Computed values

| Crystal | Symmetry | Case | Method | Remark | Result |
|---|---|---|---|---|---|
| lanthanum yttrium lutetium oxide La2YLuO6 | Cm, #8 | (010) slab, 5.7 Å thin film | PBE | - | theoretical bandgap 2.59 eV |
| Zn4SeTe3 | P-4m2 | neutral Zn vacancy (next to 4 Te), 32-atom cell | PBEsol | - | mean outward relaxation of the nearest neighbours around the defect -0.217 angstrom; largest atomic shift in the host crystal 0.224 angstrom |
| In7AlN8 | P-42m | Hg substituting for In (site 3 of 4), 7.14% Hg | r2SCAN | - | theoretical HOMO-LUMO energy gap ΔE_HL 0.000 eV |
| Mo3S4SeTe | Cm | sheet, 3 layers | optB86b-vdW | - | theoretical direct gap E_g,dir 0.707 eV |
| Tl2SnCl6 | I4/mmm | - | r2SCAN | doubtful | orientationally averaged effective hole mass (harmonic average) 1.598 m_e |
| In5NAs4 | Cm, #8 | neutral As vacancy defect (site 4 of 4), 30-atom supercell | r2SCAN | - | DOS within ~0.4 eV of E_F 0.108 states/eV per atom |
| RuRh5 | C2/m | (100) surface, 22.7 Å film | PBEsol | - | surface energy γ 2.73 J/m² |
| ordered Mg0.625Zn0.375O | P-1, #2 | Al substitutional on Zn (site 2 of 2), 1/6 substitution | PBE+D3 | doubtful: it includes the strain energy of another functional's geometry | ΔE_sub -1.35 eV |
| PbFCl-type BaFCl | - | neutral Ba vacancy defect, 24-atom supercell | r2SCAN | - | mean outward relaxation of the nearest neighbours around the defect 0.224 angstrom; largest atomic shift in the host crystal 0.226 angstrom |
| ordered Sc0.6Al0.4N | Immm, #71 | (010) slab, 4.4 Å thin film | r2SCAN | - | CBM depth below vacuum 2.27 eV |
| Ta3Ti3C4Si2 | P3m1, #156 | - | r2SCAN | - | DOS within ~0.4 eV of E_F 0.343 states/eV per atom |
| ordered Cd0.25Mg0.75Se | P-43m, #215 | - | r²SCAN+D3(BJ) | - | theoretical bandgap 2.51 eV |